[GGA-PBEsol] FeZn₂ (I4/mmm), (110) slab, slab thickness = 7.3 Å: near-Fermi-level density of states (DOS, window half-width ≈ 0.2 eV) = 0.514 states/eV per atom, maximum site-projected spin moment = 2.459 Bohr magnetons
[r²SCAN] Ca4Zn3In (I4/mmm), neutral Ca vacancy, 32-atom cell, from the pure elements (remark: doubtful): energy of formation = 1.65 eV
[LDA+U+SOC] F₂MnO₆S₂ (P3̄) (remark: doubtful): harmonic mean of the directional hole effective masses = 3.255 mₑ
[HSE06] Ta3Nb5P8 (Amm2), W substituting for Nb (site 3 of 4), 1 in 10 (remark: doubtful: it includes the strain energy of another functional's geometry): substitution energy = 1.36 eV
[HSE06] AuCo₃Sn₂ (P3̄m1), (101̄0) slab, slab thickness = 14.9 Å: calculated band gap = 0.00 eV
[GGA-PBEsol] AlScTe₃ (R3̄): formation energy from the elements = -0.75 eV per atom
[r²SCAN] Ag₂As₂BaCa (P3̄m1): a-axis lattice constant = 4.549 Å, c lattice constant = 8.321 Å
[HSE06] Ge₂Si₅Sn₅ (Pm), Al(Si) defect (site 4 of 5), Al doping level: 20%: near-Fermi-level density of states (DOS, window half-width ≈ 0.4 eV) = 0.135 states/eV per atom
[r²SCAN] BBaPd₄ (Pnma), Pdᵢ⁰ defect, 24-atom supercell: largest displacement of a host atom = 0.724 Å
[sX-LDA] Cd₂Mg₂S₃Te (P3m1), (112̄0) slab, slab thickness = 8.4 Å: calculated smallest direct gap = 2.182 eV
[PET-OMat-S (machine-learned potential)] CaPPt (P3̄m1), V(P)⁰ defect, vs. pure elements, 54 atoms/cell: energy of formation = 2.52 eV
[r²SCAN+D3(BJ)-ATM] Sc5Hf3N8 (R-3m), C substituting for N (next to 2 Hf and 4 Sc), 1 in 16 (remark: doubtful: it includes the strain energy of another functional's geometry): substitution energy = 2.26 eV
[HISS+SOC] Cl₅Cs₂Tl (I4mm), (100) slab, slab thickness = 11.6 Å: IP = 8.39 eV
[r²SCAN] O₆Sr₃Ti₂ (I4/mmm), (101) slab, slab thickness = 3.8 Å: avg. NN distance rNN = 2.016 Å, film thickness t from the outermost nuclear positions = 3.287 Å, minimum interatomic distance = 1.807 Å
[HISS] Ba2Pt3Zn6 (P-62m), (10-10) surface, 20.3 Å film: near-Fermi-level density of states (DOS, window half-width ≈ 0.2 eV) = 0.355 states/eV per atom
[SG4] BiCY₃ (P4/mbm), (101) slab, slab thickness = 7.9 Å: near-Fermi-level density of states (DOS, window half-width ≈ 0.2 eV) = 0.779 states/eV per atom
[MACE-MPA-0 (machine-learned potential)] AlNbRu₂ (Fm3̄m), vanadium substituting for Nb, 1 in every 8 substituted: substitution energy = 0.11 eV
[r²SCAN] Hf₂NiSi₂ (P4/mbm), (100) slab, slab thickness = 6.1 Å: avg. NN distance rNN = 2.482 Å, film thickness t from the outermost nuclear positions = 5.212 Å, minimum interatomic distance = 2.279 Å
[HSE06] GeTiZr (I4/mmm), (001) slab, slab thickness = 14.8 Å: near-Fermi-level density of states (DOS, window half-width ≈ 0.2 eV) = 0.719 states/eV per atom
[HSE06] Fe₂Ge₇Y₃ (P2/m), Sb(Ge) defect (site 4 of 4), 1 in every 14 substituted (remark: doubtful: the average over energy may be far from the value at the Fermi level itself, and can even change the other way): near-Fermi-level density of states (DOS, window half-width ≈ 0.4 eV) = 0.432 states/eV per atom
[BLYP] B20 GeRu, Ir(Ru) defect, 1 in every 16 substituted (remark: doubtful: it includes the strain energy of another functional's geometry): substitution energy = 0.10 eV
[r²SCAN+D3(BJ)-ATM] LiNbO3-type ZnGeO3 (R3c), Re substituting for Ge, 1 in 8: substitution energy = 1.44 eV
[LDA] CuPt-ordered GaInSb₂, (112̄0) slab, slab thickness = 6.7 Å (remark: doubtful: it includes the strain energy of another functional's geometry): surface formation energy = 0.57 J m⁻²
[r²SCAN] SnTiZr (P6̄2m): a-axis lattice constant = 7.474 Å, c lattice constant = 3.884 Å, ρ_calc = 6.834 g/cc, avg. NN distance rNN = 2.835 Å, mean Zr–neighbor distance (11 nearest neighbors) = 3.138 Å
[HSE06+D3(BJ)] ClI₂Zr (Amm2) (remark: doubtful): calculated max. energy gap near EF = 0.901 eV
[r²SCAN+rVV10] In₂LaMgZn (I4̄m2): near-Fermi-level density of states (DOS, window half-width ≈ 0.2 eV) = 0.268 states/eV per atom
[GGA-PBEsol] Mo3B2 (P4/mbm), Cu substituting for Mo (12-fold site), 1 in 18: near-Fermi-level density of states (DOS, window half-width ≈ 0.4 eV) = 0.481 states/eV per atom
[r²SCAN] Ca₃Sn (P6₃/mmc): near-Fermi-level density of states (DOS, window half-width ≈ 0.4 eV) = 0.379 states/eV per atom
[AM05] FePt₄Rh₅ (P4/mmm), Ni(Pt) defect (site 2 of 2), Ni doping level: 12.5% (remark: not the ground state): near-Fermi-level density of states (DOS, window half-width ≈ 0.4 eV) = 1.490 states/eV per atom, spin polarization near the Fermi level = 1.78 %, total spin moment per cell = 5.694 Bohr magnetons, maximum site-projected spin moment = 2.424 Bohr magnetons
[PBEsol+DMFT] Au₃Pd (P6₃/mmc): highest long-lived on-site d-electron moment in the paramagnetic (PM) phase = 0.015 Bohr magnetons, max. d-shell μ_inst = 0.624 Bohr magnetons, effective mass enhancement = 1.014
[WC] CrGaMn (Fmm2) (remark: doubtful: it includes the strain energy of another functional's geometry): ΔH_mix relative to Mn₂Ga (I4/mmm) and Cr₂Ga (I4/mmm) = -26.02 meV atom⁻¹
[GGA-PBEsol] Ba2MgCu3As4 (P-4m2), neutral C interstitial, 30-atom cell: near-Fermi-level density of states (DOS, window half-width ≈ 0.4 eV) = 0.295 states/eV per atom